Simulation summary

Within optB88-vdW//rev-vdW-DF2, the net process consuming one WCl$_5$(g) and 5/4 Si$_2$H$_6$(g) and releasing 5/2 SiCl$_2$(g) and 15/4 H$_2$(g) per atom of solid W deposited (remark: this method missed its lab check, putting depositions too far uphill) is found to have a ZPE-uncorrected reaction energy (electronic energies only) of 0.28 eV, a ΔG$_{rxn}$ (200 °C, each gas at 1 bar) of -2.37 eV, a ΔG$_{rxn}$ (300 °C, each gas at 1 bar) of -2.86 eV and a ΔG$_{rxn}$ (400 °C, each gas at 1 bar) of -3.36 eV.
the reaction 1/2 [ScI3]2(g) + 6 SiH2I2(g) → ScSi(s) + 5 SiHI3(g) + 7/2 H2(g) was studied in r²SCAN+rVV10//rev-vdW-DF2 (remark: this method missed its lab check, putting depositions too far uphill), where its ZPE-uncorrected reaction energy (electronic energies only) equals 1.25 eV, its ΔG$_{rxn}$ (200 °C, each gas at 1 bar) equals 0.40 eV, its ΔG$_{rxn}$ (300 °C, each gas at 1 bar) equals 0.25 eV and its ΔG$_{rxn}$ (400 °C, each gas at 1 bar) equals 0.08 eV.
the reaction Ni(EtCp)2(g) + 7/4 HCHO(g) → Ni(s) + 9/4 cyclo[C(CHCH3)CHCHCHCH](g) + 7/4 H2O(g) was studied in rev-vdW-DF2 (remark: this method missed its lab check, putting depositions too far uphill), where its ZPE-uncorrected reaction energy (electronic energies only) equals -0.59 eV, its ΔG$_{rxn}$ (200 °C, each gas at 1 bar) equals -1.50 eV, its ΔG$_{rxn}$ (300 °C, each gas at 1 bar) equals -1.69 eV and its ΔG$_{rxn}$ (400 °C, each gas at 1 bar) equals -1.88 eV.
the reaction Co(iPr-amd)2(g) + Si2H6(g) → CoSi2(s) + 2 CH3CH(CH3)NCCH2(g) + 2 CH3CN(g) + C2H4(g) + 6 H2(g) (iPr-amd: N,N'-diisopropylacetamidinate) was studied in optB88-vdW//rev-vdW-DF2 (remark: this method missed its lab check, putting depositions too far uphill), where its ZPE-uncorrected reaction energy (electronic energies only) equals 4.59 eV, its ΔG$_{rxn}$ (200 °C, each gas at 1 bar) equals -2.76 eV, its ΔG$_{rxn}$ (300 °C, each gas at 1 bar) equals -4.05 eV and its ΔG$_{rxn}$ (400 °C, each gas at 1 bar) equals -5.34 eV.
Within r²SCAN+rVV10//rev-vdW-DF2, the reaction CoCp(CO)2(g) + 6 O2(g) → Co(s) + 7 CO2(g) + 5/2 H2(g) (remark: this method missed its lab check, putting depositions too far uphill) is found to have a ZPE-uncorrected reaction energy (electronic energies only) of -24.76 eV, a ΔG$_{rxn}$ (200 °C, each gas at 1 bar) of -26.11 eV, a ΔG$_{rxn}$ (300 °C, each gas at 1 bar) of -26.34 eV and a ΔG$_{rxn}$ (400 °C, each gas at 1 bar) of -26.58 eV.
Within rev-vdW-DF2, the reaction Rh(C2H4)2Cp(g) + 5/2 N2H4(g) → Rh(s) + 2 C2H4(g) + 5 HCN(g) + 5 H2(g) (remark: this method missed its lab check, putting depositions too far uphill) is found to have a ZPE-uncorrected reaction energy (electronic energies only) of 5.62 eV, a ΔG$_{rxn}$ (200 °C, each gas at 1 bar) of -1.73 eV, a ΔG$_{rxn}$ (300 °C, each gas at 1 bar) of -2.95 eV and a ΔG$_{rxn}$ (400 °C, each gas at 1 bar) of -4.18 eV.
the reaction 1/2 [Cu(iPr-amd)]2(g) + 3 Al(C2H5)3(g) → CuAl2(s) + Al(iPr-amd)(C2H5)2(g) + 7/2 C2H4(g) + 7/2 C2H6(g) (iPr-amd: N,N'-diisopropylacetamidinate) was studied in r²SCAN+rVV10//rev-vdW-DF2 (remark: this method missed its lab check, putting depositions too far uphill), where its ZPE-uncorrected reaction energy (electronic energies only) equals -2.18 eV, its ΔG$_{rxn}$ (200 °C, each gas at 1 bar) equals -4.92 eV, its ΔG$_{rxn}$ (300 °C, each gas at 1 bar) equals -5.46 eV and its ΔG$_{rxn}$ (400 °C, each gas at 1 bar) equals -5.98 eV.
the reaction Ru(CH2CHCH2)2(cod)(g) + 3 HCHO(g) → Ru(s) + 7 C2H2(g) + 3 CO(g) + 7 H2(g) (cod: 1,5-cyclooctadiene) was studied in optB88-vdW//rev-vdW-DF2 (remark: this method missed its lab check, putting depositions too far uphill), where its ZPE-uncorrected reaction energy (electronic energies only) equals 17.62 eV, its ΔG$_{rxn}$ (200 °C, each gas at 1 bar) equals 6.18 eV, its ΔG$_{rxn}$ (300 °C, each gas at 1 bar) equals 4.22 eV and its ΔG$_{rxn}$ (400 °C, each gas at 1 bar) equals 2.23 eV.
5 Ti(N(CH$_3$)$_2$)4 + 9 SiH$_2$I$_2$ → Ti$_5$Si$_3$ + 6 SiHI$_3$ + 20 CH$_3$NCH$_2$ + 16 H$_2$ (Ti$_5$Si$_3$ solid, all other species gaseous) was studied in optB88-vdW//rev-vdW-DF2 (remark: this method missed its lab check, putting depositions too far uphill), where its ZPE-uncorrected reaction energy (electronic energies only) equals 27.30 eV, its ΔG$_{rxn}$ (200 °C, each gas at 1 bar) equals 5.81 eV, its ΔG$_{rxn}$ (300 °C, each gas at 1 bar) equals 2.08 eV and its ΔG$_{rxn}$ (400 °C, each gas at 1 bar) equals -1.71 eV.
the reaction 1/3 [CuI]3(g) + 1/4 SiH4(g) → Cu(s) + 1/4 SiI4(g) + 1/2 H2(g) was studied in r²SCAN+rVV10//rev-vdW-DF2 (remark: this method missed its lab check, putting depositions too far uphill), where its ZPE-uncorrected reaction energy (electronic energies only) equals -0.67 eV, its ΔG$_{rxn}$ (200 °C, each gas at 1 bar) equals -0.66 eV, its ΔG$_{rxn}$ (300 °C, each gas at 1 bar) equals -0.66 eV and its ΔG$_{rxn}$ (400 °C, each gas at 1 bar) equals -0.66 eV.
Within rev-vdW-DF2, the gas-to-solid reaction forming one TiSi2(s) from TiI4(g) and 4 SiH3CH3(g), with 2 SiI2(g), 4 H2(g) and 4 CH4(g) as by-products (remark: this method missed its lab check, putting depositions too far uphill) is found to have a ZPE-uncorrected reaction energy (electronic energies only) of 1.26 eV, a ΔG$_{rxn}$ (200 °C, each gas at 1 bar) of -1.45 eV, a ΔG$_{rxn}$ (300 °C, each gas at 1 bar) of -2.00 eV and a ΔG$_{rxn}$ (400 °C, each gas at 1 bar) of -2.55 eV.
the reaction PtF6(g) + Al(CH3)3(g) → Pt(s) + AlF3(g) + 3 CH3F(g) was studied in optB88-vdW//rev-vdW-DF2 (remark: this method missed its lab check, putting depositions too far uphill), where its ZPE-uncorrected reaction energy (electronic energies only) equals -10.93 eV, its ΔG$_{rxn}$ (200 °C, each gas at 1 bar) equals -11.93 eV, its ΔG$_{rxn}$ (300 °C, each gas at 1 bar) equals -12.16 eV and its ΔG$_{rxn}$ (400 °C, each gas at 1 bar) equals -12.37 eV.
the reaction TaH3Cp2(g) + Si2Cl6(g) + 19/6 H2(g) → TaSi2(s) + 10/3 CH3CCH(g) + 6 HCl(g) was studied in r²SCAN+rVV10//rev-vdW-DF2 (remark: this method missed its lab check, putting depositions too far uphill), where its ZPE-uncorrected reaction energy (electronic energies only) equals 8.67 eV, its ΔG$_{rxn}$ (200 °C, each gas at 1 bar) equals 5.09 eV, its ΔG$_{rxn}$ (300 °C, each gas at 1 bar) equals 4.35 eV and its ΔG$_{rxn}$ (400 °C, each gas at 1 bar) equals 3.62 eV.